ZrSc4(110) surface [I4/m], 10.1-Å-thick slab
functional: PBEsol
calculated electronic band gap: 0.00 eV

AgZrHf(100) surface [P4/nmm], 4.6-Å-thick slab
functional: HSE06
calculated electronic band gap: 0.00 eV

Cs2Te3 [Cmc2_1]
functional: HSE06@PBE
calculated electronic band gap: 1.09 eV

Mg2SrAs2(11-20) surface [P-3m1], 17.6-Å-thick slab
functional: PBEsol
calculated electronic band gap: 1.24 eV

Ni4CoFe2(11-20) surface [R3m], 3.7-Å-thick slab
functional: PBEsol
calculated electronic band gap: 0.00 eV

Sn4OF6 [P2_12_12_1]
functional: HSE06
calculated electronic band gap: 4.14 eV

CrLaAs2, film with its surfaces parallel to the (11-20) planes, ca. 8 Å thick, in the ordered crystal's own setting
functional: HSE06
calculated electronic band gap: 0.00 eV

Nb8Zr [C2/m]
functional: r2SCAN
calculated electronic band gap: 0.00 eV